We ran LAK + Boltzmann transport with a constant mean free path on hexagonal Ru7B3 (P6_3mc) (r2SCAN structure) (remark: not checked against measurements) and found that its orbital magnetoresistance with the field perpendicular to the current (three-axis average, field × mean free path = 100 T nm) is 3.8 %, its orbital magnetoresistance with the field perpendicular to the current (three-axis average, field × mean free path = 1000 T nm) is 75 %, its three-axis-averaged longitudinal orbital magnetoresistance at Bλ = 100 T·nm is 1.6 % and its three-axis-averaged longitudinal orbital magnetoresistance at Bλ = 1000 T·nm is 23 %. We ran HSE06 + Boltzmann transport with a constant mean free path on cubic LiPtIn2 (Fm-3m) (r2SCAN structure) (remark: not checked against measurements) and found that its orbital magnetoresistance with the field perpendicular to the current (three-axis average, field × mean free path = 100 T nm) is 0.94 %, its orbital magnetoresistance with the field perpendicular to the current (three-axis average, field × mean free path = 1000 T nm) is 24 %, its three-axis-averaged longitudinal orbital magnetoresistance at Bλ = 100 T·nm is 0.71 % and its three-axis-averaged longitudinal orbital magnetoresistance at Bλ = 1000 T·nm is 19 %.